Relaxed structures from a DFT study of Cl on O's site in amorphous Ga-Zn oxide (Ga:Zn = 5:1)

They can include metastable forms and reference structures, such as a clean host or a free molecule. Learned potentials proposed many of the starting structures, and made any amorphous part.

A periodic cell (ClGa60O101Zn12, charge +1), relaxed in r2SCAN:
174
Lattice="12.8936 0 0 0 12.8936 0 0 0 12.8936" pbc="T T T"
O 9.25 1.031 0.127
O 0.447 4.862 0.1
Ga 7.429 1.285 0.199
O 3.822 11.701 0.21
O 11.829 2.382 0.253
O 2.078 2.83 0.304
O 3.538 5.639 0.394
O 0.229 7.5 0.413
O 1.086 0.012 0.459
O 3.265 8.726 0.597
Ga 12.308 9.405 0.578
Ga 5.329 5.204 0.748
Zn 10.028 12.212 0.764
Ga 2.143 4.573 0.865
O 11.573 11.119 0.942
O 11.062 5.782 1.242
O 10.76 8.407 1.186
O 8.022 9.306 1.311
O 8.455 4.037 1.365
O 6.213 6.729 1.42
Ga 4.973 12.515 1.381
Zn 2.171 1.291 1.55
O 5.507 3.664 1.582
O 0.825 10.127 1.626
Ga 12.742 6.358 1.827
Ga 0.151 11.929 1.808
O 7.205 1.412 2.023
Ga 11.937 2.185 2.078
Ga 2.418 9.349 2.054
Ga 9.852 4.815 2.197
O 11.526 0.404 2.341
Ga 7.087 3.233 2.329
O 3.846 0.709 2.378
O 1.319 5.289 2.401
O 6.152 11.684 2.484
O 9.073 11.932 2.477
O 0.776 2.204 2.782
O 11.021 3.556 2.944
Ga 7.253 7.147 2.854
Ga 10.417 7.856 2.913
Ga 8.238 10.239 2.902
O 9.099 6.468 2.992
O 1.907 7.974 3.177
O 3.51 10.312 3.175
Ga 7.523 0.072 3.355
Zn 5.351 10.116 3.352
Ga 2.37 6.268 3.497
O 12.128 7.286 3.462
O 1.081 12.381 3.493
Cl 4.335 5.39 3.616
O 6.783 8.832 3.649
Ga 10.389 12.749 3.697
O 9.588 9.229 3.836
Ga 4.398 0.718 4.117
O 7.345 3.584 4.098
O 9.093 1.083 4.178
Ga 0.705 1.103 4.295
O 7.748 11.342 4.435
O 6.214 0.793 4.516
O 6.769 6.405 4.493
Zn 2.32 11.063 4.526
Ga 0.593 8.053 4.634
Zn 11.776 3.336 4.715
O 4.35 2.472 4.77
O 0.664 9.908 4.767
O 11.938 1.39 5.056
Zn 8.064 5.086 5.116
O 1.551 6.419 5.09
O 10.917 11.708 5.076
Ga 6.232 2.568 5.234
O 3.61 12.428 5.297
Ga 6.598 7.994 5.534
Ga 9.259 2.17 5.64
O 10.075 3.853 5.73
Ga 9.401 9.298 5.678
Ga 12.161 10.553 5.729
O 1.711 1.869 5.76
Ga 4.672 5.448 5.895
O 12.697 4.292 6.108
O 6.068 9.802 6.111
Ga 7.222 11.34 6.144
O 8.326 7.902 6.241
O 11.109 9.086 6.248
Ga 3.349 2.75 6.277
O 5.662 4.033 6.43
O 3.06 4.58 6.394
O 7.618 2.434 6.47
Ga 1.317 5.283 6.48
O 5.158 7.074 6.544
O 3.118 9.751 6.473
O 0.505 8.002 6.648
Zn 11.324 0.198 6.681
O 8.795 10.611 6.853
O 8.112 5.304 7.007
O 9.737 1.163 7.134
Ga 11.149 4.642 7.083
Ga 3.738 12.747 7.115
O 10.745 6.45 7.19
O 12.449 11.496 7.275
O 6.924 12.755 7.265
Ga 1.987 8.733 7.433
Ga 4.708 9.856 7.361
Ga 1.127 1.482 7.474
O 4.043 1.628 7.573
Ga 11.799 7.932 7.551
Ga 6.902 4.228 7.841
Ga 8.952 6.755 7.77
O 2.01 12.752 7.81
Ga 8.095 1.26 7.96
O 12.352 1.239 8.127
O 2.877 7.267 8.107
O 4.723 11.553 8.091
O 0.884 5.523 8.219
Ga 4.716 6.976 8.485
O 1.807 2.814 8.561
Ga 8.732 10.051 8.592
Ga 0.852 11.542 8.555
O 9.075 8.296 8.844
O 5.228 8.713 8.761
O 7.321 2.79 8.932
O 11.474 4.163 8.867
O 5.898 5.513 8.864
O 1.509 9.852 8.876
Ga 6.354 12.198 8.978
O 12.076 8.441 9.245
Ga 0.456 3.916 9.284
O 7.117 10.545 9.293
Zn 3.378 1.912 9.55
O 9.018 5.793 9.482
Ga 2.057 6.271 9.498
O 8.115 0.219 9.571
O 10.11 10.815 9.624
Ga 12.303 0.951 9.929
O 5.528 0.612 10.002
Ga 10.455 4.961 10.234
O 3.81 6.195 10.196
O 0.448 12.332 10.229
O 4.715 3.172 10.331
Ga 6.334 2.238 10.39
Ga 5.938 9.435 10.356
Ga 11.038 9.367 10.396
Ga 5.099 4.933 10.476
O 0.024 2.552 10.644
O 1.179 5.008 10.624
Zn 8.633 7.342 10.595
Ga 1.079 9.296 10.614
Ga 9.399 12.286 10.578
O 10.697 0.742 10.772
O 1.579 7.528 10.904
O 3.022 0.527 10.99
O 5.013 10.904 10.968
O 11.375 6.242 11.305
O 9.823 3.731 11.431
O 7.388 8.752 11.362
O 2.203 10.488 11.467
Ga 4.655 12.653 11.474
O 4.881 8.408 11.614
O 12.448 9.673 11.575
O 9.937 8.61 11.658
Ga 1.729 12.285 11.726
Ga 0.281 6.308 11.771
O 7.227 2.681 11.911
O 6.112 5.426 11.936
Ga 10.328 2.111 12.039
Zn 3.369 7.25 12.119
O 8.928 11.415 12.132
Ga 0.445 3.09 12.331
Zn 8.117 4.485 12.297
Ga 3.864 10 12.266
O 8.651 6.399 12.418
Ga 8.604 9.664 12.524
Zn 6.543 7.454 12.554
O 5.893 0.319 12.785
Ga 10.366 6.998 12.793

A periodic cell (ClGa60O101Zn12, charge +1), relaxed in HSE06:
174
Lattice="12.8936 0 0 0 12.8936 0 0 0 12.8936" pbc="T T T"
O 9.245 1.026 0.107
O 0.448 4.867 0.091
Ga 7.432 1.295 0.196
O 3.843 11.702 0.204
O 11.828 2.384 0.255
O 2.067 2.845 0.307
O 3.537 5.639 0.401
O 0.224 7.505 0.408
O 1.101 0.007 0.455
O 3.255 8.737 0.589
Ga 12.305 9.416 0.574
Ga 5.327 5.212 0.757
Zn 10.021 12.21 0.77
Ga 2.135 4.585 0.861
O 11.583 11.13 0.935
O 10.767 8.41 1.181
O 11.063 5.798 1.252
O 8.037 9.327 1.316
O 8.46 4.045 1.375
O 6.215 6.733 1.424
Ga 4.976 12.535 1.372
Zn 2.168 1.304 1.547
O 5.519 3.683 1.599
O 0.822 10.126 1.625
Ga 12.74 6.383 1.83
Ga 0.156 11.933 1.798
O 7.223 1.421 2.018
Ga 11.931 2.189 2.08
Ga 2.41 9.341 2.05
Ga 9.856 4.826 2.197
O 11.524 0.412 2.344
Ga 7.095 3.237 2.334
O 3.847 0.714 2.375
O 1.314 5.308 2.39
O 6.148 11.701 2.472
O 9.078 11.936 2.491
O 0.767 2.208 2.784
O 11.018 3.563 2.94
Ga 7.25 7.156 2.855
Ga 10.415 7.862 2.902
Ga 8.251 10.243 2.911
O 9.095 6.482 2.978
O 1.902 7.973 3.18
O 3.507 10.291 3.171
Zn 5.358 10.126 3.322
Ga 7.524 0.076 3.353
Ga 2.359 6.268 3.502
O 12.127 7.305 3.458
O 1.074 12.391 3.479
Cl 4.321 5.391 3.624
O 6.78 8.833 3.648
Ga 10.393 12.76 3.702
O 9.588 9.223 3.84
Ga 4.4 0.722 4.111
O 7.344 3.58 4.103
O 9.09 1.08 4.189
Ga 0.696 1.106 4.288
O 7.724 11.341 4.426
O 6.211 0.801 4.501
O 6.75 6.413 4.484
Zn 2.313 11.078 4.494
Ga 0.593 8.062 4.636
Zn 11.765 3.338 4.718
O 4.353 2.468 4.774
O 0.663 9.912 4.781
O 11.936 1.393 5.048
Zn 8.012 5.089 5.133
O 1.54 6.422 5.09
O 10.931 11.718 5.07
Ga 6.233 2.563 5.233
O 3.604 12.437 5.287
Ga 6.592 7.99 5.536
Ga 9.253 2.166 5.65
Ga 9.404 9.257 5.681
Ga 12.153 10.553 5.734
O 1.701 1.86 5.762
O 10.084 3.833 5.752
Ga 4.663 5.439 5.9
O 12.694 4.306 6.103
O 6.082 9.785 6.131
Ga 7.236 11.319 6.143
O 8.324 7.871 6.227
O 11.115 9.075 6.24
Ga 3.337 2.738 6.263
O 5.668 4.035 6.426
O 3.055 4.567 6.38
O 7.61 2.418 6.47
Ga 1.317 5.279 6.475
O 3.131 9.745 6.509
O 5.156 7.058 6.551
Zn 11.323 0.2 6.68
O 0.512 8.006 6.653
O 8.797 10.574 6.845
O 8.108 5.291 7.02
O 9.735 1.163 7.137
Ga 11.153 4.639 7.086
Ga 3.727 12.735 7.106
O 10.745 6.444 7.194
O 12.44 11.49 7.28
O 6.949 12.733 7.263
Ga 1.987 8.734 7.449
Ga 4.721 9.851 7.376
Ga 1.136 1.471 7.481
Ga 11.802 7.925 7.543
O 4.016 1.617 7.562
Ga 6.891 4.223 7.849
Ga 8.954 6.739 7.775
O 2.004 12.735 7.802
Ga 8.097 1.251 7.961
O 12.364 1.227 8.13
O 2.88 7.275 8.127
O 4.736 11.559 8.075
O 0.913 5.509 8.216
Ga 4.716 6.976 8.49
O 1.799 2.802 8.572
Ga 8.725 10.041 8.591
Ga 0.839 11.542 8.557
O 9.027 8.283 8.834
O 5.236 8.707 8.773
O 7.317 2.782 8.926
O 11.488 4.173 8.868
O 5.887 5.505 8.868
O 1.475 9.847 8.884
Ga 6.36 12.196 8.971
O 12.04 8.425 9.238
Ga 0.462 3.919 9.287
O 7.116 10.546 9.292
O 9.033 5.789 9.484
Ga 2.059 6.273 9.505
O 8.125 0.214 9.568
Zn 3.383 1.92 9.551
O 10.1 10.802 9.623
Ga 12.309 0.958 9.93
O 5.547 0.607 10.004
Ga 10.462 4.956 10.236
O 3.809 6.19 10.2
O 0.46 12.346 10.228
O 4.727 3.173 10.329
Ga 6.339 2.236 10.387
Ga 5.943 9.437 10.363
Ga 11.041 9.368 10.396
Ga 5.096 4.933 10.483
O 0.024 2.556 10.649
O 1.168 5.02 10.621
Zn 8.643 7.343 10.594
Ga 1.091 9.301 10.629
Ga 9.404 12.282 10.573
O 10.705 0.736 10.769
O 1.575 7.531 10.906
O 3.038 0.526 10.99
O 5.015 10.904 10.964
O 11.372 6.237 11.312
O 9.834 3.721 11.426
O 7.388 8.756 11.372
O 2.211 10.499 11.465
Ga 4.667 12.65 11.471
O 4.882 8.419 11.622
O 12.451 9.671 11.57
O 9.938 8.613 11.656
Ga 1.741 12.294 11.719
Ga 0.274 6.313 11.771
O 7.227 2.683 11.906
O 6.099 5.428 11.944
Ga 10.335 2.103 12.034
Zn 3.373 7.254 12.123
O 8.947 11.407 12.125
Ga 0.437 3.098 12.335
Zn 8.132 4.482 12.302
Ga 3.869 10.006 12.265
O 8.658 6.4 12.412
Ga 8.605 9.665 12.523
Zn 6.542 7.449 12.552
O 5.896 0.334 12.782
Ga 10.368 7.001 12.791

A periodic cell (Ga60O102Zn12), relaxed in r2SCAN:
174
Lattice="12.8936 0 0 0 12.8936 0 0 0 12.8936" pbc="T T T"
O 9.299 1.052 0.095
O 0.462 4.886 0.129
Ga 7.473 1.298 0.19
O 11.9 2.385 0.187
O 3.842 11.726 0.164
O 2.095 2.836 0.261
O 3.527 5.559 0.265
O 0.18 7.511 0.429
O 1.105 12.88 0.424
O 3.259 8.728 0.582
Ga 12.259 9.349 0.615
Ga 5.285 5.096 0.651
Zn 10.08 12.258 0.754
Ga 2.154 4.561 0.892
O 11.55 11.067 0.949
O 11.085 5.769 1.307
O 10.665 8.345 1.285
O 7.944 9.503 1.284
Ga 4.974 12.56 1.332
O 8.566 4.027 1.366
O 5.987 6.678 1.377
Zn 2.207 1.276 1.488
O 0.81 10.096 1.612
O 5.548 3.712 1.702
Ga 0.17 11.891 1.77
Ga 12.799 6.354 1.866
O 7.272 1.441 2.01
Ga 12.07 2.15 1.999
Ga 2.429 9.37 2.047
O 11.593 0.39 2.259
O 3.874 0.758 2.337
Ga 7.18 3.272 2.338
Ga 9.971 4.702 2.31
O 1.447 5.348 2.418
O 6.128 11.801 2.489
O 9.171 12.018 2.502
O 0.88 2.191 2.746
Ga 8.503 10.301 2.812
O 11.154 3.429 2.942
Ga 10.402 7.628 3.011
Ga 5.812 6.907 3.134
O 3.493 10.446 3.076
O 1.983 8.011 3.198
Ga 7.584 0.071 3.327
O 12.209 7.316 3.447
Zn 5.36 10.273 3.366
O 9.494 6.055 3.509
Ga 2.53 6.309 3.549
O 1.103 12.367 3.451
O 4.268 5.956 3.783
O 6.06 8.585 3.84
O 9.521 9.08 3.813
Ga 10.564 12.892 3.756
Ga 4.489 0.716 4.062
O 7.514 3.578 4.105
O 9.134 1.073 4.207
Ga 0.81 1.093 4.26
O 7.694 11.183 4.341
O 6.302 0.79 4.518
Zn 2.335 11.082 4.488
Ga 0.648 8.065 4.614
O 4.429 2.479 4.663
Zn 11.861 3.27 4.729
O 6.598 6.208 4.656
O 0.694 9.925 4.779
Zn 8.331 5.281 4.942
O 11.974 1.278 4.953
O 10.909 11.66 5.037
O 1.516 6.418 5.053
Ga 6.302 2.613 5.168
O 3.68 12.431 5.244
Ga 9.254 2.214 5.631
Ga 4.879 5.511 5.555
Ga 6.503 8.009 5.618
O 1.782 1.883 5.704
O 10.191 3.802 5.73
Ga 9.378 9.24 5.655
Ga 12.159 10.531 5.719
O 12.78 4.228 6.124
Ga 7.276 11.332 6.101
Ga 3.484 2.821 6.194
O 3.144 4.622 6.185
O 8.28 7.857 6.186
O 11.099 9.055 6.208
O 6.134 9.84 6.245
O 5.624 4.013 6.364
Ga 1.415 5.25 6.426
O 7.627 2.447 6.48
O 3.144 9.796 6.514
O 5.112 7.08 6.56
O 0.519 8.039 6.645
Zn 11.34 0.179 6.687
O 8.843 10.596 6.819
O 8.176 5.265 6.915
O 9.766 1.171 7.109
Ga 11.216 4.641 7.057
Ga 3.776 12.757 7.062
O 10.762 6.437 7.167
O 6.984 12.739 7.235
O 12.431 11.477 7.276
Ga 1.213 1.507 7.423
Ga 1.999 8.755 7.436
Ga 4.725 9.879 7.422
O 4.063 1.643 7.51
Ga 11.808 7.927 7.526
Ga 6.923 4.205 7.722
Ga 8.949 6.708 7.747
O 2.033 12.737 7.731
Ga 8.127 1.266 7.946
O 12.423 1.253 8.066
O 4.735 11.596 8.111
O 0.985 5.486 8.18
O 2.873 7.32 8.155
Ga 4.721 6.946 8.424
O 1.863 2.816 8.549
Ga 0.873 11.552 8.519
Ga 8.742 10.035 8.562
O 5.954 5.501 8.807
O 9.031 8.269 8.802
O 5.237 8.691 8.785
O 7.353 2.806 8.905
O 11.518 4.189 8.851
O 1.476 9.855 8.883
Ga 6.396 12.194 8.948
Ga 0.498 3.922 9.237
O 12.043 8.386 9.241
O 7.147 10.542 9.299
O 8.159 0.219 9.545
Zn 3.439 1.923 9.507
O 9.046 5.796 9.479
Ga 2.079 6.273 9.505
O 10.128 10.785 9.603
Ga 12.35 0.967 9.873
O 5.585 0.619 9.976
Ga 10.492 4.972 10.216
O 3.841 6.16 10.158
O 0.49 12.351 10.193
O 4.759 3.167 10.32
Ga 6.386 2.25 10.369
Ga 5.166 4.931 10.411
Ga 5.965 9.406 10.362
Ga 11.061 9.353 10.406
Ga 9.447 12.284 10.538
O 0.057 2.563 10.591
O 1.143 5.015 10.622
Zn 8.672 7.352 10.59
Ga 1.104 9.297 10.633
O 10.742 0.75 10.719
O 3.066 0.529 10.946
O 1.593 7.521 10.925
O 5.054 10.891 10.965
O 11.363 6.239 11.345
O 9.86 3.732 11.404
O 7.415 8.744 11.381
O 2.242 10.493 11.445
Ga 4.701 12.651 11.432
O 4.911 8.402 11.632
O 12.464 9.657 11.587
O 9.959 8.618 11.69
Ga 1.774 12.29 11.69
Ga 0.276 6.325 11.787
O 7.26 2.693 11.906
O 6.155 5.386 11.905
Ga 10.382 2.115 11.999
Zn 3.418 7.238 12.114
O 8.984 11.447 12.105
Ga 0.491 3.15 12.257
Zn 8.177 4.479 12.317
Ga 3.896 9.996 12.262
O 8.63 6.416 12.441
Ga 8.615 9.707 12.509
Zn 6.63 7.421 12.613
O 5.928 0.344 12.752
Ga 10.355 6.973 12.856

A periodic cell (ClGa60O101Zn12, charge -1), relaxed in r2SCAN:
174
Lattice="12.8936 0 0 0 12.8936 0 0 0 12.8936" pbc="T T T"
O 3.645 5.526 0.028
O 9.18 0.991 0.205
Ga 7.339 1.301 0.156
O 2.05 2.806 0.229
O 0.582 4.965 0.222
O 3.672 11.819 0.191
O 11.897 2.439 0.299
Zn 7.167 7.486 0.388
O 0.313 7.584 0.4
O 1.079 0.056 0.51
Ga 5.419 5.104 0.615
Ga 12.309 9.393 0.592
Zn 10.069 12.191 0.632
O 3.498 8.892 0.709
Ga 2.395 4.495 0.926
O 11.582 11.13 1.025
O 6.918 4.151 1.057
O 7.956 9.263 1.137
O 10.747 8.396 1.175
O 11.199 5.896 1.404
Ga 4.915 12.393 1.397
Zn 2.36 1.281 1.5
O 5.809 6.737 1.488
O 9.426 3.422 1.597
O 0.872 10.129 1.597
Ga 0.125 6.337 1.78
Ga 0.226 11.919 1.866
O 7.139 1.44 2.04
Ga 12.238 2.162 2.088
Cl 4.219 3.589 2.128
Ga 2.511 9.481 2.107
Ga 7.777 3.178 2.314
O 6.277 11.527 2.273
O 11.672 0.438 2.448
O 1.713 5.489 2.376
O 9.086 11.86 2.436
O 3.969 0.59 2.536
Ga 10.367 4.655 2.499
Ga 8.537 10.044 2.693
O 1.064 2.064 2.797
Ga 10.611 7.542 2.915
O 11.733 3.585 3.13
Ga 7.537 12.844 3.091
O 3.57 10.57 3.152
Ga 6.213 6.607 3.316
O 2.18 8.121 3.3
Zn 5.396 10.081 3.287
O 12.409 7.296 3.38
O 1.16 12.267 3.548
O 9.693 6.012 3.572
Ga 2.744 6.406 3.567
Ga 10.405 12.706 3.602
O 9.718 8.98 3.655
O 5.994 8.404 3.882
O 4.446 5.952 3.994
O 9.12 1.05 4.064
O 7.597 3.667 4.051
Ga 4.613 0.462 4.256
Ga 1.037 1.015 4.326
O 7.866 10.531 4.397
Ga 0.731 8.054 4.609
O 6.422 12.871 4.59
Zn 8.061 5.694 4.689
Zn 2.379 10.974 4.675
O 0.628 9.905 4.779
O 4.704 2.222 4.878
Zn 12.041 3.126 4.937
O 10.885 11.72 5.01
O 1.732 6.478 5.119
Ga 6.35 2.942 5.155
O 12.494 1.294 5.527
Ga 9.157 9.459 5.457
O 3.627 12.403 5.455
Ga 9.234 2.144 5.56
O 2.006 1.929 5.69
Ga 6.37 8.325 5.687
Ga 12.074 10.508 5.692
O 10.301 3.61 5.796
Ga 4.585 5.575 5.783
Ga 7.08 11.539 5.9
O 8.141 7.967 6.063
O 5.86 10.079 6.136
O 12.78 4.335 6.226
O 10.869 9.157 6.173
O 7.579 2.349 6.325
Ga 3.557 2.756 6.293
O 5.657 4.191 6.358
O 3.114 4.561 6.351
Ga 1.399 5.335 6.492
O 2.962 9.848 6.487
O 5.169 7.129 6.555
O 0.385 8.027 6.611
O 8.137 5.355 6.747
Zn 11.233 0.096 6.786
O 8.597 10.731 6.802
O 9.606 1.016 7.003
Ga 11.141 4.683 7.065
O 10.645 6.473 7.111
Ga 0.881 1.584 7.212
O 12.309 11.407 7.292
Ga 3.621 12.839 7.252
O 6.753 12.77 7.293
Ga 11.628 8.01 7.428
Ga 4.535 10.004 7.419
Ga 1.818 8.816 7.453
O 4.072 1.682 7.691
Ga 8.847 6.793 7.668
O 1.818 12.852 7.688
Ga 6.946 4.384 7.752
Ga 7.982 1.232 7.859
O 2.821 7.436 8.092
O 12.234 1.198 8.191
O 0.956 5.572 8.233
O 4.522 11.615 8.293
O 1.648 2.799 8.46
Ga 4.679 7.06 8.451
Ga 8.588 10.098 8.502
Ga 0.714 11.673 8.553
O 5.268 8.796 8.653
O 7.286 2.851 8.769
O 6.021 5.631 8.805
O 8.765 8.301 8.758
O 11.456 4.27 8.876
O 1.353 9.958 8.881
Ga 6.287 12.187 9.007
O 11.868 8.442 9.144
Ga 0.441 3.986 9.259
O 7.077 10.578 9.443
O 8.09 0.268 9.504
Zn 3.232 2.031 9.528
O 8.987 5.824 9.462
Ga 2.054 6.364 9.508
O 10.002 10.83 9.57
O 3.832 6.133 9.93
O 5.527 0.626 10.031
Ga 12.222 1.066 9.993
Ga 6.318 2.272 10.242
O 4.704 3.212 10.241
Ga 10.421 5 10.26
Ga 10.929 9.377 10.348
O 0.365 12.424 10.264
Ga 5.149 4.974 10.371
Ga 5.788 9.427 10.377
Ga 9.374 12.362 10.505
Zn 8.416 7.311 10.571
Ga 0.999 9.353 10.615
O 12.859 2.663 10.654
O 1.16 5.021 10.656
O 1.426 7.581 10.799
O 2.96 0.593 10.949
O 10.643 0.811 10.902
O 5.084 10.992 11.123
O 4.304 8.588 11.185
O 11.377 6.231 11.387
O 9.783 3.793 11.498
O 7.124 8.616 11.482
O 9.772 8.585 11.547
O 2.053 10.577 11.497
Ga 4.598 12.75 11.483
O 12.324 9.665 11.558
O 7.301 2.556 11.736
Ga 1.653 12.389 11.733
O 6.185 5.408 11.789
Ga 0.327 6.354 11.788
O 8.893 11.446 12.064
Ga 3.729 10.106 12.19
Ga 10.263 2.212 12.264
Ga 0.46 3.245 12.31
Zn 8.025 4.454 12.314
Ga 8.452 9.709 12.295
Zn 3.695 7.322 12.411
O 8.664 6.403 12.596
Ga 10.401 6.992 12.839
O 5.77 0.396 12.859

A periodic cell (ClGa60O101Zn12, charge -1), relaxed in HSE06:
174
Lattice="12.8936 0 0 0 12.8936 0 0 0 12.8936" pbc="T T T"
O 3.646 5.528 0.044
O 9.187 1 0.194
Ga 7.349 1.32 0.153
O 2.042 2.812 0.235
O 0.587 4.967 0.208
O 3.698 11.824 0.185
O 11.89 2.436 0.298
Zn 7.181 7.495 0.39
O 0.31 7.585 0.39
O 1.094 0.045 0.513
Ga 5.413 5.099 0.606
Ga 12.306 9.396 0.588
Zn 10.068 12.194 0.639
O 3.502 8.912 0.725
Ga 2.387 4.5 0.928
O 6.855 4.078 1.031
O 11.586 11.128 1.021
O 7.973 9.272 1.139
O 10.757 8.381 1.175
O 11.212 5.888 1.402
Ga 4.934 12.416 1.386
Zn 2.354 1.291 1.512
O 5.829 6.721 1.483
O 9.373 3.483 1.574
O 0.867 10.124 1.595
Ga 0.122 6.357 1.776
Ga 0.228 11.914 1.86
O 7.159 1.43 2.038
Ga 12.222 2.148 2.085
Ga 2.499 9.48 2.116
Cl 4.172 3.608 2.166
Ga 7.752 3.184 2.317
O 6.275 11.528 2.265
O 11.661 0.428 2.443
O 1.696 5.5 2.369
O 9.085 11.86 2.449
O 3.983 0.59 2.536
Ga 10.359 4.661 2.489
Ga 8.543 10.045 2.7
O 1.04 2.062 2.802
Ga 10.613 7.548 2.92
O 11.678 3.547 3.128
Ga 7.534 12.836 3.09
O 3.554 10.556 3.166
Ga 6.193 6.613 3.319
O 2.165 8.115 3.299
Zn 5.383 10.086 3.276
O 12.406 7.305 3.379
O 1.147 12.273 3.545
O 9.695 6.021 3.558
Ga 2.723 6.402 3.571
Ga 10.402 12.711 3.609
O 9.721 8.983 3.655
O 5.981 8.408 3.882
O 7.57 3.68 4.042
O 4.426 5.969 3.998
O 9.128 1.054 4.074
Ga 4.62 0.459 4.255
Ga 1.022 1.014 4.326
O 7.867 10.519 4.398
Ga 0.725 8.06 4.611
O 6.42 12.845 4.584
Zn 8.066 5.707 4.696
Zn 2.373 10.979 4.681
O 0.621 9.906 4.79
O 4.717 2.213 4.883
Zn 12.033 3.139 4.939
O 10.902 11.735 5.012
O 1.717 6.481 5.12
Ga 6.353 2.949 5.164
O 12.495 1.307 5.529
Ga 9.149 9.441 5.458
O 3.626 12.41 5.452
Ga 9.242 2.139 5.572
O 2.002 1.917 5.688
Ga 6.364 8.318 5.682
Ga 12.066 10.51 5.699
O 10.3 3.608 5.815
Ga 4.588 5.573 5.778
Ga 7.082 11.522 5.901
O 8.133 7.956 6.052
O 5.864 10.066 6.149
O 12.776 4.354 6.215
O 10.866 9.156 6.167
O 7.582 2.334 6.312
Ga 3.552 2.746 6.275
O 3.115 4.55 6.319
O 5.659 4.196 6.359
Ga 1.405 5.326 6.484
O 2.961 9.856 6.512
O 5.165 7.124 6.559
O 0.385 8.04 6.614
Zn 11.241 0.102 6.784
O 8.134 5.356 6.761
O 8.593 10.71 6.8
O 9.614 1.024 7.015
Ga 11.148 4.687 7.068
O 10.645 6.472 7.115
Ga 0.89 1.575 7.217
Ga 3.615 12.836 7.246
O 12.309 11.404 7.296
O 6.774 12.759 7.289
Ga 11.626 8.011 7.419
Ga 4.538 10.004 7.427
Ga 1.814 8.822 7.465
O 4.056 1.678 7.678
Ga 8.852 6.781 7.682
O 1.818 12.843 7.685
Ga 6.939 4.39 7.756
Ga 7.987 1.227 7.855
O 2.818 7.448 8.101
O 12.25 1.184 8.197
O 0.986 5.557 8.224
O 4.534 11.624 8.277
O 1.642 2.79 8.466
Ga 4.675 7.064 8.452
Ga 8.581 10.089 8.502
Ga 0.708 11.676 8.556
O 5.252 8.798 8.669
O 7.283 2.847 8.752
O 6.019 5.632 8.807
O 8.734 8.293 8.752
O 11.47 4.28 8.875
O 1.333 9.96 8.89
Ga 6.292 12.188 8.998
O 11.838 8.437 9.134
Ga 0.45 3.989 9.26
O 7.072 10.579 9.434
O 8.098 0.265 9.499
Zn 3.246 2.038 9.526
O 9.004 5.827 9.467
Ga 2.056 6.368 9.507
O 9.991 10.818 9.572
O 3.832 6.128 9.915
O 5.543 0.626 10.028
Ga 12.238 1.069 9.996
Ga 6.329 2.272 10.232
O 4.722 3.217 10.234
Ga 10.428 4.996 10.26
Ga 10.932 9.377 10.348
O 0.384 12.435 10.268
Ga 5.151 4.98 10.369
Ga 5.794 9.43 10.383
Ga 9.377 12.357 10.498
O 1.157 5.033 10.645
Zn 8.429 7.317 10.575
Ga 1.008 9.359 10.625
O 12.861 2.668 10.661
O 1.408 7.585 10.784
O 10.652 0.803 10.889
O 2.977 0.594 10.953
O 5.079 10.993 11.113
O 4.33 8.588 11.219
O 11.377 6.225 11.392
O 9.794 3.785 11.488
O 7.137 8.63 11.486
O 9.78 8.586 11.549
O 2.065 10.579 11.502
Ga 4.614 12.751 11.478
O 12.328 9.669 11.552
O 7.321 2.549 11.714
Ga 1.673 12.392 11.735
O 6.179 5.411 11.79
Ga 0.325 6.355 11.781
O 8.913 11.442 12.059
Ga 10.271 2.201 12.235
Ga 3.739 10.112 12.195
Ga 0.453 3.245 12.319
Zn 8.031 4.444 12.337
Ga 8.466 9.71 12.297
Zn 3.727 7.336 12.463
O 8.671 6.399 12.602
O 5.787 0.405 12.849
Ga 10.408 6.979 12.844
